DFT results

DFT (PBE) gives MoTi₃Si₄ [Pm] (+3% [010] uniaxial strain) a calculated Eg of 0.00 eV.